DFT results

Formula	Space group	Method	Result
PtInGa	P-62m	r²SCAN	Im ε_inter at ħω = 3 eV 12; Im ε_inter at ħω = 5 eV 7.5
LaZn₁₁Ga	C2/m	r²SCAN	Im ε_inter at ħω = 3 eV 14; Im ε_inter at ħω = 5 eV 5.1
TiRu₃Al₂	P4/mmm	r²SCAN	Im ε_inter at ħω = 0.5 eV 32; Im ε_inter at ħω = 0.75 eV 17; Im ε_inter at ħω = 1 eV 11; Im ε_inter at ħω = 1.25 eV 6.8; Im ε_inter at ħω = 1.5 eV 5.0; Im ε_inter at ħω = 2 eV 11
Pt₄Cu₇Au	P-3m1	r²SCAN	Im ε_inter at ħω = 0.5 eV 104; Im ε_inter at ħω = 0.75 eV 55; Im ε_inter at ħω = 1 eV 33; Im ε_inter at ħω = 1.25 eV 26; Im ε_inter at ħω = 1.5 eV 21; Im ε_inter at ħω = 2 eV 14
NiRu₂Ga₃	Cmmm	r²SCAN	Im ε_inter at ħω = 0.5 eV 18; Im ε_inter at ħω = 0.75 eV 21; Im ε_inter at ħω = 1 eV 20; Im ε_inter at ħω = 1.25 eV 21; Im ε_inter at ħω = 1.5 eV 23; Im ε_inter at ħω = 2 eV 17
Sc₃Pd₂Al₇	R-3m	r²SCAN	Im ε_inter at ħω = 0.5 eV 65; Im ε_inter at ħω = 0.75 eV 33; Im ε_inter at ħω = 1 eV 21; Im ε_inter at ħω = 1.25 eV 18; Im ε_inter at ħω = 1.5 eV 18; Im ε_inter at ħω = 2 eV 20
NdSbTe	P4/nmm	r2SCAN+rVV10	Im ε_inter at ħω = 3 eV 11; Im ε_inter at ħω = 5 eV 13
Zr2NiRu	P4/mmm	r²SCAN	Im ε_inter at ħω = 3 eV 15; Im ε_inter at ħω = 5 eV 13
Y3Ag4Sn2Si2	Immm	r²SCAN	Im ε_inter at ħω = 0.5 eV 32; Im ε_inter at ħω = 0.75 eV 21; Im ε_inter at ħω = 1 eV 16; Im ε_inter at ħω = 1.25 eV 19; Im ε_inter at ħω = 1.5 eV 23; Im ε_inter at ħω = 2 eV 19
UGa2	P6/mmm	r²SCAN	Im ε_inter at ħω = 3 eV 14; Im ε_inter at ħω = 5 eV 12
RhPt3Sb8	R-3	r²SCAN	Im ε_inter at ħω = 3 eV 24; Im ε_inter at ħω = 5 eV 8.1
Sr₂Ag₃Al₄Si	P-4m2	r²SCAN	Im ε_inter at ħω = 3 eV 13; Im ε_inter at ħω = 5 eV 4.6
Sc₆PtP₂S₃	C2/m	r²SCAN	Im ε_inter at ħω = 0.5 eV 53; Im ε_inter at ħω = 0.75 eV 37; Im ε_inter at ħω = 1 eV 19; Im ε_inter at ħω = 1.25 eV 14; Im ε_inter at ħω = 1.5 eV 9.3; Im ε_inter at ħω = 2 eV 6.3
CdGeBi₂	I-42d	r2SCAN+rVV10	Im ε_inter at ħω = 0.5 eV 12; Im ε_inter at ħω = 0.75 eV 28; Im ε_inter at ħω = 1 eV 27; Im ε_inter at ħω = 1.25 eV 20; Im ε_inter at ħω = 1.5 eV 15; Im ε_inter at ħω = 2 eV 12
TaCoB3	Cmcm	r²SCAN	Im ε_inter at ħω = 3 eV 17; Im ε_inter at ħω = 5 eV 12
AgAl8	I4/mmm	r²SCAN	Im ε_inter at ħω = 0.5 eV 217; Im ε_inter at ħω = 0.75 eV 144; Im ε_inter at ħω = 1 eV 61; Im ε_inter at ħω = 1.25 eV 33; Im ε_inter at ħω = 1.5 eV 26; Im ε_inter at ħω = 2 eV 28
Sc2Ag3Ga2	Cmmm	r²SCAN	Im ε_inter at ħω = 0.5 eV 72; Im ε_inter at ħω = 0.75 eV 33; Im ε_inter at ħω = 1 eV 25; Im ε_inter at ħω = 1.25 eV 22; Im ε_inter at ħω = 1.5 eV 26; Im ε_inter at ħω = 2 eV 22
Hf₅SnGe₂	I4/mcm	r²SCAN	Im ε_inter at ħω = 0.5 eV 68; Im ε_inter at ħω = 0.75 eV 35; Im ε_inter at ħω = 1 eV 26; Im ε_inter at ħω = 1.25 eV 19; Im ε_inter at ħω = 1.5 eV 16; Im ε_inter at ħω = 2 eV 16
Ti₃Zn	Pm-3n	r²SCAN	Im ε_inter at ħω = 0.5 eV 90; Im ε_inter at ħω = 0.75 eV 77; Im ε_inter at ħω = 1 eV 58; Im ε_inter at ħω = 1.25 eV 49; Im ε_inter at ħω = 1.5 eV 37; Im ε_inter at ħω = 2 eV 24
Ti3CuC	Pm-3m	r²SCAN	Im ε_inter at ħω = 3 eV 15; Im ε_inter at ħω = 5 eV 8.4
Cu₂AgAu₆	C2/m	r²SCAN	Im ε_inter at ħω = 0.5 eV 53; Im ε_inter at ħω = 0.75 eV 19; Im ε_inter at ħω = 1 eV 7.2; Im ε_inter at ħω = 1.25 eV 3.6; Im ε_inter at ħω = 1.5 eV 2.2; Im ε_inter at ħω = 2 eV 5.1
CaCuAu	C2/m	r²SCAN	Im ε_inter at ħω = 3 eV 7.3; Im ε_inter at ħω = 5 eV 4.3
Dy₂Ir₃Ge₅	Ibam	r²SCAN	Im ε_inter at ħω = 3 eV 14; Im ε_inter at ħω = 5 eV 12
CuInZrTe₂Se	Cmcm	r2SCAN+rVV10	Im ε_inter at ħω = 3 eV 15; Im ε_inter at ħω = 5 eV 8.4